Calculated properties

- RbCu3Te3 in P63/m: r²SCAN (remark: the magnetic order is undecided) net spin moment 0.13 μ_B/atom
- LiPd₄InGe in P4/mmm, No. 123: r²SCAN calculated VBM–CBM gap 0.00 eV
- SrCa₂Tl₃ in P4/mmm, No. 123: r²SCAN calculated VBM–CBM gap 0.00 eV
- Hg₂SbF₇ in C2, No. 5: r²SCAN+D4 calculated VBM–CBM gap 2.07 eV
- BaPtSb in P6₃/mmc, No. 194: linear response in PBEsol electron-phonon coupling constant λ 0.85
- SiTe₂ in I4̄2d, No. 122: r²SCAN+rVV10 formation energy per atom -0.08 eV atom⁻¹
- TlInS₂ in R3̄m, No. 166: r²SCAN average energy of the polar LO modes 25 meV
- YBi₂O₄Cl in P4/mmm, No. 123: LDA density 7.97 g cm⁻³
- O2-LiCoO₂, temperature: 300: Boltzmann equation in PET-MAD, on a structure that the potential relaxed and DFT didn't off-diagonal share of the lattice thermal conductivity at 300 K in an MLIP-based BTE calculation 1 %, fractional four-phonon scattering rate Γ4/Γ_tot of heat-carrying phonons at 300 K from the Boltzmann transport equation (BTE) using an ML interatomic potential 14 %, MFP below which phonons contribute 50% of κ_lat at 300 K (ML potential, BTE) 16.5 nm
- ZnSbAs in Pna2₁, No. 33: r²SCAN+D4 with independent particles and r²SCAN+D4's gap, where absorption reaches 1 per μm absorption onset (α = 1 μm⁻¹) 1.24 eV
- SrMgPd in P4/nmm: r²SCAN, for the best-conducting or the mean polarisation lowest plasmon resonance energy (max-conductivity or avg. polarization) 6.65 eV
- Sc₂Pt in Pnma, No. 62: r²SCAN spectral width of the hyperbolic region 0.00 eV, chroma 12, L* 75, CIELAB a* 1, CIELAB b* 12, lowest plasma energy ħω_p over all polarisations 1.64 eV
- Zn₂P₂Se₆ in C2/m, No. 12: a calculation of effective masses (r²SCAN on HSE06+D3's structure, without spin-orbit coupling) effective hole mass mh* along the direction of smallest mass 0.41 m_0, maximum eigenvalue of the hole effective-mass tensor 2.82 m_0, vertical energy spacing from the valence band edge to the next band below 0.66 eV, smallest vertical gap to the next band up among states near the conduction band edge 0.28 eV, minimum VB1–VB2 splitting over states near the VBM 0.37 eV, magnitude of the exchange splitting of the conduction band edge 0.00 eV
- Hg₄TaCl₆ in Cmcm, No. 63: r²SCAN+rVV10 formation energy per atom -1.05 eV atom⁻¹
- LuSeBr in Pmmn, No. 59: r²SCAN+D4, averaged at 300 K avg. mh* 0.69 m_0
- CaBr₂ in Pmmn, No. 59, nonmagnetic calculation: r²SCAN+rVV10 density 3.46 g cm⁻³, energy of cohesion 3.96 eV atom⁻¹ [observed: CaBr2 (Pnnm): density 3.353 g/cm³ (given as specific gravity), cohesive energy 257.3 kcal/mol]